First-principles data

C-for-Si substitution in the near-interface region of SiO2 on polar-oriented 4H-SiC, 6.4 Å from the SiO2/4H-SiC(000-1) interface (C face, interface 2), on the SiC side, site bonded to 4 C by HSE (remark: one site in one model; shallow levels aren't counted) -> charge state stable throughout the bandgap of 4H-SiC 0.00 e